{"formula": "vanadium aluminum carbide MAX phase", "case": "uniaxial strain ∥ [1-100]: +1.5%", "xc": "HSE06", "atomic volume [Å³ per atom]": 11.7}
{"formula": "BiRhSe", "sg": "#198", "xc": "GAM", "atomic volume [Å³ per atom]": 23.0}
{"formula": "NbTiK2O6", "sg": "#225", "xc": "r²SCAN", "atomic volume [Å³ per atom]": 12.5}
{"formula": "SnCaN2", "sg": "#122", "xc": "B1WC", "atomic volume [Å³ per atom]": 15.4}